Task: estimate the rev-vdW-DF2 result for COOH on Rh(211) in the presence of preadsorbed EtCp (1.7 ligands/nm²) (A = 1.78 nm²) (remark: this method missed its lab check on clean surfaces).
Answer: formation energy (against H2O(g), CH4(g) and H2(g)) 0.81 eV